gaseous PtF5, name: platinum pentafluoride by binary-encounter-Bethe (BEB) theory on G0W0 levels//ωB97X-D3(BJ) (remark: not checked against measurements) → total electron-impact ionization cross section at 200 eV 10.0 Å², total electron-impact ionization cross section at 500 eV 6.69 Å², total electron-impact ionization cross section at 1000 eV 4.27 Å²
gaseous PbCl4, name: lead tetrachloride by binary-encounter-Bethe (BEB) theory on G0W0 levels//ωB97X-D3(BJ) (remark: not checked against measurements; too low, as an outer core shell is left out) → total electron-impact ionization cross section at 200 eV 12.1 Å², total electron-impact ionization cross section at 500 eV 6.83 Å², total electron-impact ionization cross section at 1000 eV 4.07 Å²
gaseous GeF4(NCMe), name: (acetonitrile)tetrafluorogermanium by binary-encounter-Bethe (BEB) theory on G0W0 levels//ωB97X-D3(BJ) (remark: not checked against measurements) → total electron-impact ionization cross section at 200 eV 11.6 Å², total electron-impact ionization cross section at 500 eV 7.40 Å², total electron-impact ionization cross section at 1000 eV 4.65 Å²
gaseous COF2, name: carbonyl fluoride by binary-encounter-Bethe (BEB) theory on G0W0 levels//ωB97X-D3(BJ) (remark: not checked against measurements) → total electron-impact ionization cross section at 200 eV 4.69 Å², total electron-impact ionization cross section at 500 eV 3.12 Å², total electron-impact ionization cross section at 1000 eV 1.99 Å²
gaseous POCl3, name: phosphoryl chloride by binary-encounter-Bethe (BEB) theory on G0W0 levels//ωB97X-D3(BJ) (remark: not checked against measurements) → total electron-impact ionization cross section at 200 eV 10.5 Å², total electron-impact ionization cross section at 500 eV 6.14 Å², total electron-impact ionization cross section at 1000 eV 3.71 Å²
gaseous SiH2F2, name: difluorosilane by binary-encounter-Bethe (BEB) theory on G0W0 levels//ωB97X-D3(BJ) (remark: not checked against measurements) → total electron-impact ionization cross section at 200 eV 4.76 Å², total electron-impact ionization cross section at 500 eV 3.03 Å², total electron-impact ionization cross section at 1000 eV 1.90 Å²